Ti2Ru3Al3 in P-4m2
functional: PBE
lattice parameter a: 3.791 angstrom
lattice parameter c: 8.145 angstrom

NbMoSe4 in #187, neutral Mo-on-Nb antisite defect, 24-atom cell, from the pure elements
functional: LDA
remark: doubtful: it includes the strain energy of another functional's geometry
formation energy E_f: 0.64 eV

MgCd2Cl6 in #162, two-dimensional crystal, 3 layers
functional: r2SCAN+D3(BJ)
energy of cleavage: 0.20 J m⁻²

Tl in Im-3m, (111) surface, 16.1 Å film
functional: PBEsol
remark: doubtful: it includes the strain energy of another functional's geometry
surface energy γ: 0.32 J m⁻²
experiment: Tl (phase not stated): mean surface energy 0.56 J/m² (553 K)

GaAl5Sb6 in Pm, neutral Sb vacancy (site 5 of 6), 24-atom cell, from the pure elements
functional: r2SCAN+D3(BJ)
remark: doubtful: it includes the strain energy of another functional's geometry
formation energy E_f: 3.92 eV

wurtzite AlP(10-10) slab, 6.7 Å film
functional: BLYP
IP: 5.51 eV

LiH(110) slab in #225, 7.0 Å film
functional: HSE03
E_vac − E_CBM: 0.98 eV

TiSnS3Se in #6, two-dimensional crystal, 1 layer
functional: LDA
average DOS within approximately ±0.2 eV of the Fermi level: 0.199 states/eV per atom

In2SiGeO7 in #74
functional: PBE
mh* (harmonic average over directions): 4.459 m_0
VRH shear modulus G: 81.22 GPa
E_Hill: 215.4 GPa
highest Γ-point phonon frequency of the simulation cell: 823.8 cm-1
Poisson's ratio (Voigt–Reuss–Hill average): 0.326
longitudinal wave velocity of the polycrystalline aggregate: 6.998 km/s

In2TeSe in #160
functional: PBE+D3
ΔEf: -0.44 eV atom⁻¹

TaSiC2 in #156, As atom occupying a C lattice site (next to 1 Si and 3 Ta), 1 in 16
functional: LDA
average DOS within approximately ±0.4 eV of the Fermi level: 0.288 states/eV per atom

HfTa2NbC4 in C2/m
functional: PET-OMat-S (machine-learned potential)
incompressibility: 284 GPa